With EAM (force field), we obtain for W5MoAlNi [Pmm2] a bulk modulus B of 273 GPa. With DFT (LDA), we obtain for a 2D form of TaPtSe3Te [Cm] (1L) (remark: doubtful) a workfunction of 4.57 eV. Calculations on a neutral Te vacancy defect in palladium monotelluride [R-3m] (28-atom host supercell, Te-rich regime) with PET-OMAD-S (machine-learned potential) (remark: doubtful: it includes the strain energy of another functional's geometry) yield a formation energy of 1.62 eV. With HISS, we obtain for a (010)-oriented Ti2WCu4Al surface [P21/m] (8.4 Å thick film) a calculated energy band gap of 0.00 eV. With HSE12s, we obtain for a Lu substitutional on Y (site 2 of 4) in Y4CuSn8 [Pmm2] (1/8 substitution) (remark: doubtful) a density of states within about 0.4 eV of the Fermi energy of 0.302 states/eV per atom. Calculations on a (101)-oriented Sc4ZrRh5 surface [P4/mmm] (12.4 Å thick film) with hybrid DFT (HSE06) yield a density of states within about 0.2 eV of the Fermi energy of 0.456 states/eV per atom. Calculations on Mg14YMn [P-6m2] with DFT (r2SCAN) yield a density of states within about 0.4 eV of the Fermi energy of 0.487 states/eV per atom, a spin polarization near the Fermi level of -8.49 % and a maximum site-projected spin moment of 4.189 Bohr magnetons. Calculations on neutral interstitial Sr in Sr2SnGe2 [P4/mbm] (30-atom supercell, referenced to the pure elements) with r2SCAN+SOC (remark: doubtful: it includes the strain energy of another functional's geometry) yield a formation energy of 2.14 eV. With DFT (PBEsol), we obtain for In2AlGa2P4As [Cm] a conduction-band effective mass of 0.09 m_e. Calculations on a C substitutional on B in CaPdNi3B [P6/mmm] (1/6 substitution) with DFT (r2SCAN) yield a lattice constant a of 5.075 Å, a cell length c of 7.005 Å, an average distance from the impurity site to the 6 nearest atoms of 1.942 Å and a change in average atomic volume of -0.274 %. Calculations on a (010)-oriented BaCu2P4 surface [Fddd] (12.6 Å thick film) with HSE12s yield a density of states within about 0.2 eV of the Fermi energy of 0.054 states/eV per atom. With r2SCAN+rVV10, we obtain for Nb2WTiO8 [Cmmm] a heat of formation of -2.75 eV/atom.